| formula | symmetry | case | theory | remark | result | expt. |
|---|---|---|---|---|---|---|
| SrMg4Ga2 | Cmmm | neutral B interstitial, 42-atom cell | r2SCAN meta-GGA | - | largest displacement magnitude among host-lattice atoms 0.314 Å | - |
| TaV2 | P63/mmc | (10-10) surface, 8.7 Å film | HSE06 hybrid DFT | doubtful: it includes the strain energy of another functional's geometry | surface energy per unit area 3.04 J/m^2 | - |
| monoclinic In5Se3Y4 | No. 12 | - | r2SCAN meta-GGA | - | electronic density of states near the Fermi level (within about 0.4 eV) 0.382 states/eV per atom | - |
| triclinic Ga3In5SSe7 | No. 1 | Si_Ga defect (site 2 of 3), 1 in 6 | HSE06+D3(BJ) | - | calculated widest DOS gap near the Fermi level EF 0.875 eV; calculated E_LUMO − E_HOMO 0.000 eV | - |
| Bi2Se2Te | Immm | (100) surface, 10.6 Å film | r2SCAN meta-GGA | - | electron affinity 4.59 eV | - |
| monoclinic Ba2BiO6Ta | - | Rb_Ba defect, 1 in 8 | DFT (PBEsol) | - | substitution energy E_sub 3.34 eV | - |
| monoclinic ordered In0.5Al0.5Cl3 | No. 5 | sheet, 2 layers | rVV10 | - | electron affinity 4.50 eV | - |
| trigonal Cl6IrNaRb2(11-20) | No. 164 | 10.5 Å film | HSE06 hybrid DFT | - | calculated direct band gap 3.314 eV | - |
| spinel N4Sn3 | No. 227 | - | HSE06 hybrid DFT | - | calculated energy band gap 1.77 eV | band gap 1.55 eV (γ, spinel) |
| tetragonal AlSiSrZn2(100) | No. 107 | 6.4 Å film | DFT (PBEsol) | doubtful | electronic density of states near the Fermi level (within about 0.2 eV) 0.460 states/eV per atom | - |
| tetragonal Cu8Ni(001) | No. 139 | 3.6 Å film | HSE06 hybrid DFT | - | WF 4.59 eV | - |
| orthorhombic Cd2MnPd3Ti2 | No. 69 | - | DFT (PBEsol) | doubtful | crystal density 9.230 g/cm^3; ⟨dNN⟩ 2.699 Å; unit cell dimension a 6.357 Å; lattice parameter b 8.728 Å; lattice parameter c 9.011 Å; average nearest-neighbor distance around Mn (CN = 12) 2.864 Å | - |